First-principles data

PBEsol predicts that an interstitial chlorine atom at a ⟨100⟩-type edge dislocation in Mo in Im3̄m (slip vector ⟨100⟩ on (011), line sense along ⟨011⟩, one defect per 8.9 Å of dislocation length) has a dNN(Cl) in the bulk of 2.16 angstrom and a Lowdin charge of Cl, bulk of 0.50 e.